Simulation summary

Compound & Symmetry & System & Method & Result & experiment \\
\hline
ZnAl$_{2}$GeN$_{4}$ & P$\bar{4}$2m, tetragonal & - & r2SCAN meta-GGA & modulus of rigidity 118 GPa; tensile modulus 297 GPa & - \\
manganese thiogallate & I$\bar{4}$, tetragonal & - & r2SCAN meta-GGA & mass density 3.50 g/cm³; formation energy ΔE$_{cp}$ relative to the most competing phases -17 meV/atom; E$_{coh}$ 3.88 eV per atom & MnGa2S4 (α, C2/c): density = 3.6 g/cm³ (X-ray density) \\
LiY8Cu3P4O8 & P-3m1 & - & HSE06 hybrid DFT & calculated bandgap 1.23 eV & - \\
hafnium molybdate & R$\bar{3}$, rhombohedral & - & r2SCAN meta-GGA & mass density 3.95 g/cm³; formation energy ΔE$_{cp}$ relative to the most competing phases 55 meV/atom; E$_{coh}$ 6.16 eV per atom & - \\
BiCu$_{16}$Zn$_{8}$Si$_{7}$Te$_{31}$I & Cm, monoclinic & - & HSEsol & mass density 5.91 g/cm³; formation energy ΔE$_{cp}$ relative to the most competing phases 17 meV/atom & - \\
Ga24IrB7N32 & P1 & - & HSE06 hybrid DFT & E$_{form}$ -0.46 eV per atom & - \\
Cu3VO4 & C2/c & (10-1) surface, on: cation & r²SCAN+U & CO adsorption energy (ΔE$_{ads}$) at a cationic metal or metalloid center -1.51 eV; H$_{2}$O adsorption energy (ΔE$_{ads}$) at a cationic metal or metalloid center -1.00 eV; ΔΔE_ads(CO − H$_{2}$O) at a metal/metalloid ion site -0.51 eV & - \\
(112)-oriented ZrCoGaAl$_{4}$ surface & P4/mmm, tetragonal & NM calculation & r2SCAN meta-GGA & electron work function 4.58 eV & - \\
(11$\bar{2}$3)-oriented Ti$_{3}$Mo$_{2}$Ru$_{2}$ surface & R$\bar{3}$m, rhombohedral & - & r2SCAN meta-GGA & electron work function 3.91 eV & - \\
NaYS2 & R-3m & (10-14) surface & r2SCAN meta-GGA & specific surface energy 0.51 J/m^2 & - \\
SrMnO3 & Pm-3m & ion: H, by: interstitial, directions: 1 & r²SCAN+U (on a learned potential's structures, which DFT didn't relax again where its forces were small, with any size correction from that potential's own relaxations) & interstitial H migration barrier along the lowest-energy path 0.24 eV & - \\
(01$\bar{1}$1)-oriented Sr$_{3}$LuGaO$_{6}$ surface & R$\bar{3}$c, rhombohedral & - & r2SCAN meta-GGA & specific surface energy 1.24 J/m^2 & - \\
AgSb$_{4}$Te$_{4}$F$_{30}$ & I$\bar{4}$, tetragonal & - & r²SCAN+rVV10 & mass density 4.05 g/cm³; formation energy ΔE$_{cp}$ relative to the most competing phases 96 meV/atom; E$_{coh}$ 3.54 eV per atom & - \\
Na$_{4}$Sn$_{2}$Ge$_{3}$O$_{12}$ & R$\bar{3}$c, rhombohedral & - & HSE06 hybrid DFT & calculated min. direct gap 4.32 eV; calculated energy gap including spin-orbit interaction 4.33 eV & - \\
LiGa2Al3O8 & P4332 & - & r2SCAN meta-GGA & magnetic moment 0.00 μB per atom & - \\
Tb3Co2Ge3 & Cmcm & (010) surface & r2SCAN meta-GGA & electron work function 2.85 eV & - \\